Calculated properties

With r2SCAN + SOC, we obtain for K2SrGeO4 in No. 82 a valence-band spin splitting of 11 meV and a conduction-band spin splitting of 0.00 meV. With r2SCAN + SOC, we obtain for Ba2Lu2O5 in Ima2 a valence-band spin splitting of 2 meV, a linear-in-k valence-band spin-splitting parameter of 0.08 eV Å and a conduction-band spin splitting of 0.00 meV. With r2SCAN + SOC, we obtain for CsLi3Y2S5 in No. 63 a valence-band spin splitting of 0.00 meV, a linear-in-k valence-band spin-splitting parameter of 0.00 eV Å, a conduction-band spin splitting of 0.00 meV and a spin-splitting strength α in the conduction band of 0.00 eV Å. With r2SCAN + SOC, we obtain for Li2CdSnS4 in No. 31 a valence-band spin splitting of 0.00 meV, a linear-in-k valence-band spin-splitting parameter of 0.07 eV Å and a conduction-band spin splitting of 0.00 meV.